Compound, Space group, Case, Method, Remark, Result
HfZrO4, Pc, "Sc on Hf's site next to Y on Hf's site, polar orthorhombic phase, Hf and Zr in alternate (001) planes, charge -1, spin 1/2, about C1 symmetry, nucleus: Hf with 7 O at 2.08 to 2.23 Å, 3.58 Å from the atom with the most spin", PBEsol on HSE06 geometries, this charge is never the stable one, net spin on the atom (in its Voronoi cell) -0.004 electrons
bixbyite indium oxide, Ia-3, "complex formed by a nitrogen atom occupying an oxygen lattice site and a tin atom occupying an indium lattice site, charge +1, spin 1/2, on the In site with 6 O at a mean 2.18 Å, about C1 symmetry, nucleus: Sn with 5 O at 2.07 to 2.11 Å and 1 N at 2.12 Å, part of the defect, 2.12 Å from the atom with the most spin", r2SCAN on HSE06 geometries, -, net spin on the atom (in its Voronoi cell) -0.007 electrons
hafnon (hafnium silicate), -, "complex formed by a silicon-on-hafnium antisite defect and a titanium atom occupying a hafnium lattice site, charge -1, spin 1/2, about Cs symmetry, nucleus: Si with 5 O at 1.69 to 1.94 Å and 1 Si at 2.55 Å, part of the defect, 3.31 Å from the atom with the most spin", hybrid DFT (HSE06), -, net spin on the atom (in its Voronoi cell) 0.002 electrons; net p spin on the atom (in its PAW sphere) 0.001 electrons
zinc-blende indium phosphide, F-43m, "germanium atom occupying a phosphorus lattice site, charge 0, spin 1/2, about C1 symmetry, nucleus: P with 4 In at 2.55 to 2.57 Å, 4.25 Å from the atom with the most spin", PBEsol on HSE06 geometries, sensitive to the k-mesh, net spin on the atom (in its Voronoi cell) 0.038 electrons
wurtzite gallium nitride, -, "molybdenum interstitial defect, charge +1, spin 1/2, about C3v symmetry, nucleus: Mo with 6 N at 2.25 to 2.36 Å and 6 Ga at 2.30 to 2.69 Å, part of the defect and with the most spin", PBEsol on HSE06 geometries, -, net spin on the atom (in its Voronoi cell) 0.720 electrons
zinc-blende Si0.5Ge0.5, F-43m, "manganese interstitial defect, an ordered alloy, charge 0, spin 3/2, about C3v symmetry, nucleus: Si with 4 Ge at 2.40 Å, 4.59 Å from the atom with the most spin, mean of 6 alike", DD-PBE0 on HSE06 geometries, the ground state is unsure, net spin on the atom (in its Voronoi cell) 0.000 electrons
monoclinic zirconia, -, "rhodium atom occupying a zirconium lattice site, charge 0, spin 1/2, about C1 symmetry, nucleus: Rh with 6 O at 1.90 to 2.21 Å, part of the defect and with the most spin", r2SCAN on HSE06 geometries, -, net spin on the atom (in its Voronoi cell) 0.651 electrons
monoclinic hafnium oxide, -, "complex formed by an aluminum atom occupying a hafnium lattice site and an aluminum atom occupying a hafnium lattice site, charge -1, spin 1/2, about C1 symmetry, nucleus: Hf with 7 O at 2.09 to 2.24 Å, 3.38 Å from the atom with the most spin", PBEsol on HSE06 geometries, this charge is never the stable one, net spin on the atom (in its Voronoi cell) -0.002 electrons
diamond-cubic germanium, Fd-3m, "complex formed by substitutional bismuth and substitutional carbon, at the measured lattice, charge 0, spin 1/2, about C3v symmetry, nucleus: Ge with 4 Ge at 2.45 Å, 8.37 Å from the atom with the most spin, mean of 3 alike", PBEsol on HSE06 geometries, -, net spin on the atom (in its Voronoi cell) 0.014 electrons
hexagonal lanthanum oxide, -, "cobalt atom occupying a lanthanum lattice site, charge +2, spin 3, about Cs symmetry, nucleus: La with 7 O at 2.32 to 2.77 Å, 3.39 Å from the atom with the most spin", hybrid DFT (HSE06), "a lower, rearranged state exists", net spin on the atom (in its Voronoi cell) -0.001 electrons; net s spin on the atom (in its PAW sphere) 0.001 electrons; net p spin on the atom (in its PAW sphere) 0.003 electrons; net d spin on the atom (in its PAW sphere) -0.003 electrons
wurtzite aluminum nitride, -, "complex formed by a zirconium atom occupying an aluminum lattice site and a missing nitrogen atom, charge 0, spin 1, about Cs symmetry, nucleus: Zr with 4 N at 2.10 to 2.86 Å, part of the defect and with the most spin", hybrid DFT (HSE06), -, net spin on the atom (in its Voronoi cell) 0.791 electrons; net s spin on the atom (in its PAW sphere) 0.047 electrons; net p spin on the atom (in its PAW sphere) 0.024 electrons; net d spin on the atom (in its PAW sphere) 0.410 electrons; net f spin on the atom (in its PAW sphere) 0.002 electrons
cassiterite (tin dioxide), -, "complex formed by an antimony atom occupying a tin lattice site and a zinc atom occupying a tin lattice site, charge +1, spin 1, about C1 symmetry, nucleus: Sn with 6 O at 2.00 to 2.16 Å, 2.16 Å from the atom with the most spin, mean of 2 alike", r2SCAN on HSE06 geometries, -, net spin on the atom (in its Voronoi cell) -0.007 electrons
zinc-blende gallium arsenide, F-43m, "titanium interstitial defect, charge +1, spin 3/2, about Td symmetry, nucleus: Ga with 4 As at 2.39 to 2.53 Å and 1 Ti at 2.63 Å, 2.63 Å from the atom with the most spin, mean of 4 alike", DD-PBE0 on HSE06 geometries, -, net spin on the atom (in its Voronoi cell) 0.057 electrons
α-quartz SiO2, P3221, "Hf on Si's site next to Hf on Si's site, charge +1, spin 1/2, about C1 symmetry, nucleus: Si with 4 O at 1.60 to 1.61 Å, 3.29 Å from the atom with the most spin", r2SCAN on HSE06 geometries, -, net spin on the atom (in its Voronoi cell) 0.000 electrons
β-silicon nitride, -, "scandium atom occupying a silicon lattice site, charge 0, spin 1/2, about Cs symmetry, nucleus: Si with 4 N at 1.71 to 1.74 Å, 1.74 Å from the atom with the most spin, the higher in isotropic coupling's size of 2 such", PBEsol on HSE06 geometries, -, net spin on the atom (in its Voronoi cell) 0.001 electrons
zinc-blende gallium phosphide, F-43m, "titanium atom occupying a gallium lattice site, charge 0, spin 1/2, about D2 symmetry, nucleus: Ti with 4 P at 2.42 to 2.43 Å, part of the defect and with the most spin", PBEsol on HSE06 geometries, another electronic state than HSE06's, net spin on the atom (in its Voronoi cell) 0.815 electrons
4H-silicon carbide, -, "complex formed by a carbon-on-silicon antisite defect and an oxygen atom occupying a carbon lattice site, 4H polytype, charge +1, spin 1/2, on the hexagonal site of C and the quasi-cubic site of Si, about Cs symmetry, nucleus: Si with 4 C at 1.87 to 1.93 Å, 3.04 Å from the atom with the most spin, mean of 2 alike", hybrid DFT (HSE06), -, net spin on the atom (in its Voronoi cell) 0.018 electrons; net s spin on the atom (in its PAW sphere) 0.002 electrons; net p spin on the atom (in its PAW sphere) 0.006 electrons; net d spin on the atom (in its PAW sphere) 0.002 electrons
cubic Y2O3, Ia-3, "Hf on Y's site, charge 0, spin 1/2, on the Y site with 6 O at a mean 2.28 Å, about C1 symmetry, nucleus: Y with 6 O at 2.23 to 2.43 Å, with the most spin", hybrid DFT (HSE06), -, net spin on the atom (in its Voronoi cell) 0.167 electrons; net s spin on the atom (in its PAW sphere) 0.008 electrons; net p spin on the atom (in its PAW sphere) 0.027 electrons; net d spin on the atom (in its PAW sphere) 0.074 electrons; net f spin on the atom (in its PAW sphere) 0.005 electrons
ZrSiO4, I41/amd, "F on O's site next to La on Zr's site, charge +1, spin 1/2, about C1 symmetry, nucleus: La with 7 O at 2.25 to 2.46 Å and 1 F at 2.41 Å, part of the defect, 4.87 Å from the atom with the most spin", r2SCAN on HSE06 geometries, the defect's images may have set the spin's place, net spin on the atom (in its Voronoi cell) 0.005 electrons
zincite (zinc oxide), -, "tellurium atom occupying an oxygen lattice site, charge +1, spin 1/2, about C1 symmetry, nucleus: Te with 4 Zn at 2.51 to 2.64 Å, part of the defect and with the most spin", PBEsol on HSE06 geometries, -, net spin on the atom (in its Voronoi cell) 0.401 electrons
diamond cubic silicon, Fd-3m, "rhodium interstitial defect, charge +1, spin 1, about Td symmetry, nucleus: Rh with 10 Si at 2.45 to 2.75 Å, part of the defect and with the most spin", hybrid DFT (HSE06), -, net spin on the atom (in its Voronoi cell) 0.852 electrons; net s spin on the atom (in its PAW sphere) 0.002 electrons; net p spin on the atom (in its PAW sphere) -0.003 electrons; net d spin on the atom (in its PAW sphere) 0.851 electrons
C, Fd-3m, "Co on C's site, charge -1, spin 1, about C3v symmetry, nucleus: C with 4 C at 1.52 to 1.56 Å, 2.49 Å from the atom with the most spin, mean of 3 alike", r2SCAN on HSE06 geometries, -, net spin on the atom (in its Voronoi cell) -0.004 electrons
tetragonal SrTiO3, I4/mcm, "Cr on Ti's site, charge +1, spin 1/2, about C1 symmetry, nucleus: Cr with 6 O at 1.75 to 2.11 Å, part of the defect and with the most spin", DD-PBE0 on HSE06 geometries, some of the distortion may be the host's own, net spin on the atom (in its Voronoi cell) 1.005 electrons
alpha-quartz GeO2, P3121, "F on O's site next to F on O's site, charge -1, spin 1/2, about C1 symmetry, nucleus: F with 1 Ge at 1.83 Å, part of the defect, 1.83 Å from the atom with the most spin", hybrid DFT (HSE06), this charge is never the stable one, net spin on the atom (in its Voronoi cell) 0.012 electrons; net p spin on the atom (in its PAW sphere) 0.004 electrons